According to vdW-DF2, TiTaC₂ [R3̄m, rhombohedral] (in the unit cell of ZrTaC₂) has an average DOS within approximately ±0.2 eV of the Fermi level of 0.380 states/eV per atom.

According to DFT (PBEsol), GePbC [P3m1, trigonal] has a heat of formation of 0.89 eV/atom.